Simulation summary

[HSE06+MBD-FI (on r²SCAN+rVV10's structures)] 2H-niobium disulphide, scheme: MBD-FI, parts: layers: HSE06+MBD-FI exfoliation energy = 21.2 meV/Å^2